PBEsol+DMFT run on SnNi2MnSc2 (P-3m1, trigonal) finished: maximum long-time d-shell magnetic moment in the paramagnetic phase = 3.396 Bohr magnetons, highest instantaneous on-site magnetic moment of the d electrons = 3.559 Bohr magnetons